the reaction H2* → 2 H* on Al-terminated γ-TiAl(110) precovered with 7.3 I per nm² (1.37 nm² cell) was studied in optB88-vdW//rev-vdW-DF2 (remark: the same calculation in rev-vdW-DF2 missed its lab check on clean surfaces' barriers; the surface itself rearranges; counts from the reactant's rearranged layer; the search may have missed a lower arrangement of the layer; may include a further rebuilding of the surface; the saddle is mainly another motion than the bond's breaking), where its apparent activation energy relative to the gas-phase reactant equals 0.83 eV. An O atom (bonded to 1 Ga and 3 Zn; to 4 Zn without the defect; 3.61 Å from the defect) at interstitial H (charge -1; as a hydroxyl; nearest metals Zn at 2.7 Å, Ga at 2.7 Å, Ga at 2.9 Å, In at 2.9 Å and Ga at 3.2 Å) in a-In–Ga–Zn–O with cation ratio In:Ga:Zn = 1:3:2 was studied in r²SCAN (remark: such values missed their lab check; a learned potential made the glass; metals trap two of the electrons, and in HSE06 such forms are almost never as stable as charge +1), where its oxygen-17 quadrupolar coupling C_Q equals 4.81 MHz and its η (EFG) equals 0.45. Ca/Zr co-doped rocksalt Al$_{0.75}$Sc$_{0.25}$N with 8.33% Ca and 8.33% Zr on the cation sites (stress-free, one quasi-random Al28Sc12Zr4Ca4N48 cell) was studied in r²SCAN+rVV10 (remark: this method missed its lab check), where its total energy difference with respect to the wurtzite phase equals 105.0 meV per formula unit. The band of the antisymmetric C-H stretch of CH3 bonded to Si (6 modes per cell) at the reacting site before the step SiMe3* → SiMe2* + Me* (earlier: SiMe3(NMe2) dissociates at its bond to NMe2) on Ir(111) with no preadsorbed species (1.0 nm² cell) was studied in GGA-PBEsol (remark: such values missed their lab check in r2SCAN+rVV10), where its harmonic vibrational frequency (intensity-weighted average) equals 3013 1/cm. Within r²SCAN, an O atom (neighbours Ga at 1.91 Å (which has 4 O), Ga at 1.93 Å (5 O), In at 2.05 Å (5 O); 1.44 Å from the defect) at an O vacancy (charge +2; the missing O was bonded to 1 In and 2 Ga; nearest metals Ga at 1.7 Å, Ga at 2.0 Å, In at 2.5 Å, Ga at 3.0 Å and Ga at 3.0 Å) in amorphous In-Ga mixed oxide with a molar In-to-Ga ratio of 1:2 (remark: such values missed their lab check; a learned potential made the glass) is found to have an oxygen-17 quadrupolar coupling C_Q of 6.07 MHz and a η (EFG) of 0.61. Within r²SCAN on PBEsol geometries, nitrogen atoms inserted at random interstitial positions in tetragonal Ru$_{2}$Al$_{3}$ (space group I4/mmm) (6.0 per 100 lattice sites) is found to have a density of states at the Fermi level of 0.13 states/(eV atom). An In atom (bonded to 5 O and 1 H; to 6 O without the defect; 2.30 Å from the defect) at an O vacancy holding one H (charge +1; as H on metal; the missing O was bonded to 2 In and 1 Ga; nearest metals Ga at 1.8 Å, In at 2.2 Å, In at 2.3 Å, In at 3.6 Å and Ga at 3.7 Å) in a-In–Ga–Zn–O with cation ratio In:Ga:Zn = 3:2:1 was studied in HSE06 on r²SCAN geometries (remark: such values missed their lab check, which had only other elements; a learned potential made the glass), where its indium-115 quadrupolar coupling C_Q equals 213 MHz. Within transition-state theory on ωB97M-V//r²SCAN+rVV10, the reaction O-Fe(C5H5)* + NH3 → O-Fe(NH2)* + CpH (co-reactant's ligand exchange; following O-H* + FeCp2 → O-Fe(C5H5)* + CpH; the grafted Fe is bonded to one O and one OH of the surface) on α-cristobalite SiO$_{2}$(101) with 4.9 single Si-OH groups per nm² (1.63 nm² cell) (remark: r2SCAN+rVV10 missed its lab check on barriers; a lower path may exist) is found to have a log10 of the surface reaction rate constant in s⁻¹, starting from the adsorbed state, at 400 °C of 0.4. Within harmonic transition-state theory on optB88-vdW//rev-vdW-DF2, MoOCl$_{4}$* → MoCl$_{4}$* + O* on H-precovered, Si-terminated Mo$_{3}$Si(110) (14.8 H/nm²) (1.35 nm² cell) (remark: the same calculation in rev-vdW-DF2 missed its lab check on clean surfaces' barriers; the layer rearranges into a higher form than its reference, and a lower one may exist; it may split as it lands; the saddle has no imaginary mode on a rigid slab; the saddle is mainly another motion than the bond's breaking; may be too fast, as any rise to the separated fragments isn't counted) is found to have a log10 k$_{f}$(200 °C) in s⁻¹ of 5.2, a log10 k$_{f}$(300 °C) in s⁻¹ of 6.4 and a log10 k$_{f}$(400 °C) in s⁻¹ of 7.3. Within r²SCAN+rVV10, vacancy-compensated antipolar Pbca-HfO$_{2}$ (12.5 cation% La, 6.25 cation% Si, 3.12% of O sites vacant) (stress-free, one quasi-random Hf26La4Si2O62 cell) (remark: not checked against measurements) is found to have a shortest lattice parameter of the pseudocubic cell of 5.054 Å, an intermediate pseudocubic lattice constant of 5.127 Å and a length of the longest pseudocubic cell edge of 5.281 Å. O-site N with added H close to the a-Al$_{2}$O$_{3}$/a-InGaZnO$_{4}$ interface (0.6 Å into the amorphous InGaZnO4 from interface 2) was studied in r²SCAN (remark: one site in one model; the passivant doesn't stay bonded at the defect; this method missed its lab check), where its r(O-H) at charge +6 equals 0.969 Å, its harmonic-approximation O-H stretch wavenumber ν̃ at q = +6 equals 3685 1/cm, its anharmonic O–H stretch-mode frequency at charge state +6 equals 3493 1/cm, its harmonic O–D stretching frequency, charge state +6 equals 2683 1/cm and its ν$_{anh}$(O-D), charge +6 equals 2580 1/cm. Within r²SCAN-D4/SMD//B3LYP-D4, the breaking of the Si-Ge bond in a cluster model of SiGe, SiH$_{2}$(GeH$_{3}$)-GeH$_{3}$, on reaction with OH⁻ in the aqueous phase (2 further explicit waters, etchant at 1 mol/L, associative path) (remark: this method missed its lab check; the change with temperature is unreliable; ωB97M-V's barriers for Ge and SiGe are far above those from measured etch rates) is found to have a log10 of the pseudo-first-order Eyring rate constant per bond in s⁻¹ at 80 °C and 1 mol/L etchant of 5.3.